Crystal  Space group  Functional  Small-sphere absorption in water over the 400–700 nm range [μm²/μm³]  Small-sphere absorption in water over the 700–1350 nm range [μm²/μm³]
orthorhombic Hf2ZrIr2In3  Amm2  DFT (r2SCAN)  13  4.1
orthorhombic CaMg4Ag2  Cmmm  DFT (r2SCAN)  18  1.6
Hf2MnPt  P4/mmm  DFT (r2SCAN)  22  5.8
Ba2RhAg  R3m  r2SCAN+rVV10  24  9.8
hexagonal LaPd2Ag3  P6/mmm  DFT (r2SCAN)  22  5.0
tetragonal La2Ir3PdSb4  P-4m2  DFT (r2SCAN)  16  8.8
orthorhombic Sc4SiCBi  Cmcm  DFT (r2SCAN)  13  5.9
hexagonal Mg3Pd2PtZn3  P-62m  DFT (r2SCAN)  24  4.3